Within PBEsol, an isolated sheet of In$_{2}$GaSe$_{3}$ (-1% uniaxial strain along the shortest lattice vector) is found to have an in-plane lateral strain of 0.278 %.

Within PBEsol, an isolated sheet of ordered Hf$_{0.4}$Zr$_{0.2}$Ti$_{0.4}$S$_{2}$ (uniaxially strained in-plane by -0.5%, normal to a shortest lattice vector) is found to have an in-plane lateral strain of 0.099 %.

Within PBE, a sheet of Pb2SSe (+2% uniaxial strain in its plane, at right angles to a shortest lattice vector) is found to have an in-plane lateral strain of -0.821 %.

Within PBE, an isolated sheet of TaMoSe$_{4}$ (uniaxially strained in-plane by -3%, normal to a shortest lattice vector) is found to have an in-plane lateral strain of 0.798 %.

Within PBE, an isolated sheet of VSeTe (+2% uniaxial strain along the shortest lattice vector) is found to have an in-plane lateral strain of -0.668 %.

An isolated sheet of ordered Hg$_{0.5}$Zn$_{0.5}$Cl$_{2}$ (uniaxially strained in-plane by +1.5%, normal to a shortest lattice vector) was studied in PBE, where its in-plane lateral strain equals -1.829 %.

Within PBEsol, a sheet of As2Te3 (+1.5% uniaxial strain along a shortest lattice vector) is found to have an in-plane lateral strain of -0.693 %.

Within r2SCAN, an isolated sheet of ordered MoS$_{1.5}$Se$_{0.5}$ (-1.5% uniaxial strain along the shortest lattice vector) is found to have an in-plane lateral strain of 0.377 %.

An isolated sheet of TiSSe (uniaxially strained in-plane by -2.4%, normal to a shortest lattice vector) was studied in PBEsol, where its in-plane lateral strain equals 0.530 %.

An isolated sheet of As$_{2}$Se$_{3}$ (uniaxially strained in-plane by -1.2%, normal to a shortest lattice vector) was studied in PBE, where its in-plane lateral strain equals 0.163 %.

An isolated sheet of PbSnCl$_{4}$ (+1% uniaxial strain along the shortest lattice vector) was studied in PBE, where its in-plane lateral strain equals -0.270 %.

Within PBEsol, an isolated sheet of MgFeClBr$_{3}$ (uniaxially strained in-plane by +4%, normal to a shortest lattice vector) is found to have an in-plane lateral strain of -0.902 %.

Within PBEsol, an isolated sheet of AgBiCl$_{4}$ (+2% uniaxial strain along the shortest lattice vector) is found to have an in-plane lateral strain of -0.869 %.

An isolated sheet of ZrSnTe$_{4}$ (+2.4% uniaxial strain along the shortest lattice vector) was studied in LDA, where its in-plane lateral strain equals -0.579 %.

Within PBEsol, an isolated sheet of HfNbS$_{4}$ (-1.2% uniaxial strain along the shortest lattice vector) is found to have an in-plane lateral strain of 0.237 %.

Within PBEsol, a sheet of GeBiSbTe4 (+3% uniaxial strain along a shortest lattice vector) is found to have an in-plane lateral strain of -0.776 %.

An isolated sheet of YCI (+1.5% uniaxial strain along the shortest lattice vector) was studied in PBEsol, where its in-plane lateral strain equals -0.236 %.

An isolated sheet of ordered FeS$_{0.5}$Te$_{0.5}$ (uniaxially strained in-plane by +2.4%, normal to a shortest lattice vector) was studied in PBEsol (remark: doubtful), where its in-plane lateral strain equals -0.326 %.

An isolated sheet of VSnSe$_{4}$ (-1% uniaxial strain along the shortest lattice vector) was studied in PBEsol, where its in-plane lateral strain equals 0.319 %.

Within PBE, an isolated sheet of Pb$_{3}$GeSSe$_{2}$Te (+1.5% uniaxial strain along the shortest lattice vector) is found to have an in-plane lateral strain of -0.953 %.

Within PBE, an isolated sheet of Sb$_{3}$InSe$_{2}$Te$_{4}$ (uniaxially strained in-plane by -0.75%, normal to a shortest lattice vector) is found to have an in-plane lateral strain of 0.168 %.

Within PBE, an isolated sheet of MoTe$_{2}$ (uniaxially strained in-plane by -0.75%, normal to a shortest lattice vector) is found to have an in-plane lateral strain of 0.462 %.

Within r2SCAN, an isolated sheet of AlSe (+0.75% uniaxial strain along the shortest lattice vector) is found to have an in-plane lateral strain of -0.061 %.

Within PBEsol, a sheet of VHfS2Se2 (-1% uniaxial strain along a shortest lattice vector) is found to have an in-plane lateral strain of 0.187 %.